DFT results

gas-phase reaction WOBr4 → WOBr3 + Br | RPBE//PBE0-D3(BJ) (remark: not checked against measurements) | reaction enthalpy at 298 K: 199.6 kJ/mol
TiCl4/a-InGaZnO4 with 6.9 surface OH groups per nm², associative (non-dissociative) adsorption at 0.86 nm⁻² | RPA@PBEsol//r²SCAN+rVV10 (remark: not checked against measurements; one small patch, and a learned potential made the glass; the surface is metastable, as it has a lower form; a bond of the surface opens) | adsorption energy (negative if bound): -2.03 eV
the gas-phase dissociation Nb(SH)2⁻ → Nb(SH)⁻ + SH | ωB97M-V//ωB97X-D3(BJ) (remark: not checked against measurements; a ground state's spin is unsure) | dissociation energy at 0 K: 4.20 eV
gaseous GeF3Cl, name: chlorotrifluorogermane | binary-encounter-Bethe (BEB) theory on Hartree-Fock orbitals with an ωB97M-V threshold | peak total electron-impact ionization cross section: 7.67 Å²
layered hexagonal AlN doped with 25 cat% La, held flat, stress-free, Al36La12N48 SQS supercell, one configuration | r2SCAN (remark: not checked against measurements) | energy relative to the wurtzite phase: 320.2 meV per formula unit
MoO(OH)Cl2* on Si-terminated Mo3Si(110) | rev-vdW-DF2 (remark: this method missed its lab check) | formation energy (against Mo(s), HCl(g), H2O(g) and H2(g)): -3.58 eV
amorphous HfO2 with 6.7 OH per nm², reaction O-H* + HfI4 → O-HfI3* + HI at a full inhibitor layer of ethanol (bound by EtOH + OH* → C2H5O* + H2O; 5.9 per nm²), less one molecule per cell,, 1.19 nm² cell, gas at 10 Pa | transition-state theory on optB88-vdW//r²SCAN+rVV10 (remark: not checked against measurements; a lower path may exist; an unconfirmed saddle; one patch of a glass that a learned potential made; with estimated vibrations) | log10 of the net rate per site in s⁻¹, ignoring competing reactions (150 °C): -8.0 | log10 of the net rate per site in s⁻¹, ignoring competing reactions (250 °C): -6.8 | log10 of the net rate per site in s⁻¹, ignoring competing reactions (350 °C): -6.1
in-layer O interstitial defect in free-standing ML 2H-MoTe2 | HSE06 (remark: the defect holds the carrier little better than the perfect sheet does; such values missed their lab check) | transition level above valence band (0/-1): 1.58 eV | transition level below conduction band (0/-1): -0.02 eV | transition level relative to the vacuum level (0/-1): -3.63 eV
gaseous CH2FCH2F, name: 1,2-difluoroethane | B2GP-PLYP-D3(BJ)//ωB97X-D3(BJ) (remark: not checked against measurements; the ion is at best metastable; a dipole-bound anion wouldn't show in this basis) | adiabatic electron affinity (the anion is in loosely held pieces): -0.64 eV
(2×1) reconstruction of clean Si(001), band of the Ge-H stretch of GeH bonded to three Si (one mode per cell) at the reacting site after the step AsH3(g) → AsH2* + H* (at the two atoms of one dimer (bare Si and bare Ge)), cell area 2.4 nm² | PBEsol (remark: the product may have lower forms) | harmonic wavenumber: 2014 cm-1
methyl-terminated OSG (SiCOH) with Me/Si ≈ 0.67 (Si27C18O45H54 cell), reaction Si-O + H2 → Si-H + H-O of one molecule with one Si-O bond, lowest of all such bonds tested | r²SCAN on r²SCAN+rVV10 geometries (remark: the same calculation in r2SCAN+rVV10 missed its lab check on reaction energies; the glass is a bond-switching model) | reaction energy (from the free gas and the empty glass, negative if favourable): 0.93 eV
aqueous cleavage of the Si-O bond of SiF3-OSO2OH (a cluster model of SiO2 in sulfuric acid) by HF2⁻, 3 additional explicit water molecules, 1 M etchant, associative mechanism | ωB97M-V/C-PCM//B3LYP-D4 (remark: this method missed its lab check; no saddle was found, so a constrained structure stands in for it) | Gibbs energy of the first transition state relative to the separated reactants (Si-F forms, 25 °C): -48.2 kJ/mol
Al(CH3)3F adsorbed on the W(110) surface | RPBE//rev-vdW-DF2 (remark: the same calculation in rev-vdW-DF2 missed its lab check; a pose with a barely broken bond is lower; some starts fell apart, so it may be short-lived) | formation energy (against Al(s), CH4(g), HF(g) and H2(g)): 0.69 eV
H_O (one H on an O site) in amorphous In-Ga-Zn oxide with In:Ga:Zn = 3:2:1, EF = EC, with ½O2 and ½H2 as reference states | r2SCAN (remark: a learned potential made the glass; not checked against measurements) | standard deviation over sites of the formation energy (charge +1): 0.29 eV
slab model of the orthorhombic Pca21 ZrO2 (011) surface (free-standing, 8 cation layers), polar axis c, with 1 × (O²⁻ added on the positive face and O²⁻ taken off on the negative face) per 38 Å² cell | one-shot HSE06 on r²SCAN+rVV10 orbitals and geometries (remark: not checked against measurements; includes the effect of the field from its faces' net charge; it may have no barrier to the lower form; rough, as the bare film leaves this phase; only metastable) | energy change from the bare film (per pair of charges put on the faces, negative if favorable): 2.084 eV
antipolar orthorhombic (Pbca) HfO2 with Y on 6.25% of the cation sites and compensating vacancies on 1.56% of the O sites, with the dopants filling adjacent cation planes in turn, normal to the polar phase's b axis, stress-free, Hf30Y2O63 cell | HSE06 on r²SCAN+rVV10 geometries (remark: not checked against measurements) | energy relative to the polar Pca21 phase: -11.2 meV per formula unit
surface reaction CH3N_ads → CH3_ads + N_ads on single-crystal Cu(111) | optB88-vdW//rev-vdW-DF2 (remark: not checked against measurements) | reaction energy (each species adsorbed separately): 1.47 eV
OH⁻-mediated Al–O bond cleavage in the Al(OH)2(H2O)-OSi(OH)3 cluster model of aluminum silicate in aqueous solution, 3 further explicit waters, etchant at 1 mol/L | DLPNO-CCSD(T)/CBS//B3LYP-D4 plus ωB97M-V/SMD solvation (remark: this method missed its lab check; includes the metal's uptake of water; the metal may hold too few waters; forms with a further bridge, which can be much lower, were left out) | Gibbs energy of the reactant complex relative to the separated reactants (25 °C): -71.0 kJ/mol | Gibbs energy of the product complex relative to the separated reactants (25 °C): -54.7 kJ/mol
dissociation of adsorbed N(CH3)2 into adsorbed CH3NCH2 and an adsorbed H atom on Ni-terminated δ-Ni2Si(100) (axes b < a < c) | r²SCAN+rVV10//rev-vdW-DF2 (remark: the same calculation in rev-vdW-DF2 missed its lab check) | activation barrier from the adsorbed reactant: 0.86 eV
zinc-blende-type ZnO alloyed with Ca at a cation fraction of 33.3%, stress-free, Zn32Ca16O48 SQS supercell, one configuration | r²SCAN+rVV10 | volume per cation site: 26.50 Å³
reaction SiN(C(CH3)(NCH3))(CH3)* → Me-amd* + Si* on Si-terminated CoSi2(111), Me-amd: N,N'-dimethylacetamidinate | optB88-vdW//rev-vdW-DF2 (remark: not checked against measurements) | reaction energy (each species adsorbed separately): 0.47 eV
β-Si3N4(0001) with 6.0 NH2 and 6.0 NH per nm², C atom (in C4H10Al; bonded to 2 H, C and Al; one of 2 alike) of the adsorbed product of the step N-H* + AlEt3 → N-AlEt2* + C2H6, coverage 0.67 per nm² | HSE06 ΔSCF on r²SCAN+rVV10 geometries (remark: not checked against measurements; the product may have lower forms) | core-level C 1s binding-energy shift (relative to C bonded to 2 H, C and Al in gaseous AlEt3): -2.55 eV
gas-phase dissociation LaCp → La + Cp | r²SCAN-D4//ωB97X-D3(BJ) (remark: not checked against measurements; a ground state's spin is unsure; an atom's spin-orbit lowering may be too small) | bond dissociation energy at 0 K: 3.98 eV
Si0.5Ge0.5(100)(2×1) with one F per dimer atom, etch step (*Si)2(*SiF)GeF + F2(g) → (*Si)2GeF2 + *SiF2 (F2 breaking the Ge-Si dimer bond), site with one Ge atom initially bonded to one F (1.74 Å) and three Si (2.40, 2.41, 2.46 Å), 1.22 nm² surface cell | r²SCAN+rVV10 (remark: one random arrangement of the alloy) | length of the new Ge-F bond in the product: 1.72 Å | length of the new Si-F bond in the product: 1.58 Å